Computed values

formula & symmetry & system & functional & remark & result \\
\hline
low-density amorphous InGaZnO4 (4.75 g/cm³) & - & Zn atom (bonded to 3 O at 1.81 to 2.01 Å), non-defective cell, melt-quench realization 8 & r2SCAN meta-GGA & such values missed their lab check; a learned potential made the glass; the sign means little, as η is near 1 & C_Q(⁶⁷Zn) -46.8 MHz; asymmetry η_Q of the quadrupole coupling tensor 0.92 \\
the Σ19 (532)[-111] symmetric tilt grain boundary in bcc Nb & - & - & r2SCAN meta-GGA & not checked against measurements; may depend on the cell's size & work of separation 4.09 J m⁻² \\
a-SiO2 with an OH site density of 4.1 sites/nm² & - & reaction O-[C4H12NSi]* + AlMe3 → O-AlMe2* + [C4H12NSi]Me (AlMe3 = trimethylaluminium) at a full inhibitor layer of bis(dimethylamino)dimethylsilane (bound by SiMe2(NMe2)2 + H* → SiC4H12N* + C2H7N; 2.1 per nm²), 1.45 nm² surface unit cell & ωB97M-V//r2SCAN+rVV10 & not checked against measurements; one patch of a glass that a learned potential made; other bonds change too; the slab has a lower form & overall energy change of reaction from isolated reactants to isolated products -1.03 eV \\
the gas-phase reaction Hf(MeCp)2(CH3)2 + SiH3OH → Hf(OSiH3)(MeCp)(CH3)2 + MeCpH & - & second reactant: a molecular model of a lone silanol, in its smallest model; surface modeled: silica; MeCpH: 1-methylcyclopentadiene & PW6B95-D3(BJ)//ωB97X-D3(BJ) & not checked against measurements & heat of reaction ΔH at 298 K 1.4 kJ mol⁻¹ \\
Cl-terminated Si0.5Ge0.5(100)-(2×1) surface with one Cl per dimer atom & - & etch step (*Si)SiCl3 + Cl(g) → *Si• + SiCl4(g) (Cl• breaking the last Si-Si back bond; once the site has reacted with 2 Cl2), surface unit cell of 1.22 nm² & HSE06-D3(BJ)//r2SCAN+rVV10 & this method missed its lab check on barriers; includes the strain of a crowded layer; one random arrangement of the alloy; semilocal DFT tends to lower or remove radicals' barriers & reaction barrier with respect to the adsorbed reactant 0.61 eV \\
the gas-phase dissociative ionization e⁻ + ZrF3(NH2) → ZrF2(NH2)⁺ + F + 2 e⁻ & - & - & PBE0-D3(BJ)//ωB97X-D3(BJ) & not checked against measurements & thermochemical reaction threshold ΔE(0 K) 13.58 eV \\
the transition state of the gas-phase silylation AlH(CH3)2 + SiH2Cl2 → Al(SiHCl2)(CH3)2 + H2 & - & singlet path & ωB97X-D3(BJ) & - & Al-H distance (breaking bond) 1.72 Å; Al-H Mayer bond order (breaking bond) 0.54; H-Si distance (breaking bond) 1.85 Å; H-Si Mayer bond order (breaking bond) 0.35; distance between the Al and Si atoms of the bond being made 2.63 Å; Mayer bond order between the bond-forming Al and Si atoms 0.45 \\
nickel monoaluminide (NiAl) & Pm-3m, No. 221 & crystal surface cut parallel to the (5 -1 1) plane, unreconstructed, vicinal to Al-ended (100), lowest-energy edge termination in PBEsol at midway chemical potentials, whose least coordinated atom is Al with 7 neighbours, with 1 fewer Al atom per period than the crystal and its terraces would have & r2SCAN+rVV10 on rescaled PBEsol geometries & not checked against measurements & surface energy γ (chemical potentials midway between the pure elements' limits) 2.45 J m⁻² \\
wurtzite GaN alloyed with Zn and Hf at 4.17% and 4.17% of the cation sites, respectively & - & zero stress, one Ga44Zn2Hf2N48 special quasirandom structure (SQS), single-domain & DFT (PBEsol) & not checked against measurements & stiffness matrix element C11 327 GPa; stiffness matrix element C12 129 GPa; stiffness matrix element C13 99 GPa; stiffness matrix element C33 353 GPa; stiffness matrix element C44 86 GPa \\
I⁻ production by DEA to gas-phase FeI2(CO)3 with FeI(CO)3 as the neutral fragment & - & - & r2SCAN-D4//ωB97X-D3(BJ) & not checked against measurements; a ground state's spin is unsure & thermochemical reaction threshold ΔE(0 K) -1.65 eV \\
tantalum (Ta) & Im-3m, No. 229 & freestanding NW (wire axis ∥ [110], D = 1.33 nm), 36-atom repeat unit & r2SCAN meta-GGA & magnetic here, unlike the bulk, perhaps spuriously; functionals differ widely on its moments & highest atom-resolved magnetic moment 0.40 μ_B; min. on-site moment μ_min (negative if antiparallel to μ_max) -0.04 μ_B; Σμ_i over all atoms in the 36-atom cell 2.38 μ_B \\
yttrium monosilicide (YSi) & Cmcm, No. 63 & Si-rich by 0.2 at.% & PBEsol + transition-state theory with r2SCAN vibrations & the same calculation in r2SCAN missed its lab check on diffusion in compounds; a lower path may exist & activation energy for net-transport (non-tracer) diffusion of whole formula units along the c axis at 300 °C 2.35 eV; log10 D_c of whole formula units (D_c in cm²/s, net transport along c, not tracer) at 100 °C -37.0; log10 D_c of whole formula units (D_c in cm²/s, net transport along c, not tracer) at 300 °C -25.9; log10 D_c of whole formula units (D_c in cm²/s, net transport along c, not tracer) at 400 °C -22.8 \\
pristine Rh(111) & - & ordered monolayer of the thiol C12H26S (R-SH → RS* + ½ H2, R = dodecyl) & BEEF-vdW on rev-vdW-DF2 geometries & not checked against measurements; a small difference, which magnifies errors & reaction energy ΔE_r per molecule inserted into the monolayer (from 4.02 to 4.60 molecules/nm², negative if downhill) -2.2 eV; reaction energy ΔE_r per molecule inserted into the monolayer (from 4.60 to 5.36 molecules/nm², negative if downhill) -2.5 eV \\
free-standing porous h-BN monolayer (one six-atom ring missing, 6 edge atoms capped with one H each) interacting with a single NO molecule & - & - & rev-vdW-DF2 on r2SCAN+rVV10 geometries & r2SCAN+rVV10 missed its lab check on the few such cases measured; bonds of the sheet break open; the molecule pulls one of the sheet's atoms from its place; one such state, which may not be the lowest & energy relative to the free gas (dissociated and chemisorbed) -1.46 eV \\
Co(CO)3(NO)* → Co(CO)3* + NO* on Co(0001) & - & - & harmonic transition-state theory on RPBE//rev-vdW-DF2 & it probably has a faster way to split & log₁₀ of the surface reaction probability per collision from the gas phase at 300 °C -1.7 \\
HZO (HfZrO4) & P-1, No. 2 & substitutional In on the Zr site, ordered alloy & DD-RSH-CAM & - & shortest In–O separation, defect charge +3 2.01 Å; magnitude of the In displacement from its lattice site for defect charge +3 0.74 Å; shortest In–O separation, defect charge +2 2.06 Å; magnitude of the In displacement from its lattice site for defect charge +2 0.32 Å; shortest In–O separation, defect charge +1 2.09 Å; magnitude of the In displacement from its lattice site for defect charge +1 0.23 Å \\